Simulation summary

Rb2Ce2MgSe6 in C2/m | r²SCAN+rVV10 | average QTAIM charge of Rb 0.81 e | average QTAIM charge of Ce 1.86 e | average QTAIM charge of Mg 1.69 e | average QTAIM charge of Se -1.17 e
MoTiGd2O8 in I-4 | DFT-r2SCAN | average QTAIM charge of Gd 2.24 e | average QTAIM charge of Ti 2.27 e | average QTAIM charge of Mo 2.80 e | average QTAIM charge of O -1.19 e
alpha-Bi2O5Se | r²SCAN+rVV10 | average QTAIM charge of Bi 2.00 e | average QTAIM charge of Se 2.04 e | average QTAIM charge of O -1.21 e
Sc2CoZnC in P4/mmm | DFT-r2SCAN | average QTAIM charge of Sc 1.59 e | average QTAIM charge of Co -0.24 e | average QTAIM charge of Zn -1.20 e | average QTAIM charge of C -1.74 e
Ni2BiTe in P-6m2 | DFT-r2SCAN | average QTAIM charge of Ni -0.05 e | average QTAIM charge of Bi 0.32 e | average QTAIM charge of Te -0.21 e
Al5CuFe4 in P4/mmm | DFT-r2SCAN | average QTAIM charge of Fe -1.70 e | average QTAIM charge of Cu -1.25 e | average QTAIM charge of Al 1.61 e
Y3As2Se in Immm | DFT-r2SCAN | average QTAIM charge of Y 1.79 e | average QTAIM charge of As -1.93 e | average QTAIM charge of Se -1.52 e
Fe2NiSr3O9 in P-3m1 | r²SCAN+U | average QTAIM charge of Sr 1.63 e | average QTAIM charge of Ni 1.48 e | average QTAIM charge of Fe 1.97 e | average QTAIM charge of O -1.15 e
RbBa2N15 in P2/c | DFT-r2SCAN | average QTAIM charge of Rb 0.89 e | average QTAIM charge of Ba 1.66 e | average QTAIM charge of N -0.28 e
Bi5Ca8As in I-4 | r²SCAN+rVV10 | average QTAIM charge of Ca 1.37 e | average QTAIM charge of Bi -1.78 e | average QTAIM charge of As -2.04 e
AuAg2Mn in Pmm2 | DFT-r2SCAN | average QTAIM charge of Mn 0.92 e | average QTAIM charge of Ag -0.11 e | average QTAIM charge of Au -0.69 e
AuTi2ZrC in P4/mmm | DFT-r2SCAN | average QTAIM charge of Zr 1.74 e | average QTAIM charge of Ti 1.47 e | average QTAIM charge of Au -2.38 e | average QTAIM charge of C -2.29 e
C9H13NO5 in P-1 | r²SCAN+rVV10 | average QTAIM charge of C 0.59 e | average QTAIM charge of H 0.07 e | average QTAIM charge of O -1.09 e | average QTAIM charge of N -0.78 e
AgCu3Ca2P4 in P-4m2 | DFT-r2SCAN | average QTAIM charge of Ca 1.45 e | average QTAIM charge of Cu 0.14 e | average QTAIM charge of Ag -0.02 e | average QTAIM charge of P -0.83 e
Ru3Pr2Ge5 in Ibam | DFT-r2SCAN | average QTAIM charge of Pr 1.56 e | average QTAIM charge of Ru -0.67 e | average QTAIM charge of Ge -0.22 e
ScLaNaSbO6 in Pc | DFT-r2SCAN | average QTAIM charge of Na 0.89 e | average QTAIM charge of La 2.16 e | average QTAIM charge of Sc 2.11 e | average QTAIM charge of Sb 3.07 e | average QTAIM charge of O -1.37 e